r2SCAN run on TiNiGa (P-62m) finished: ΔEf = -0.59 eV per atom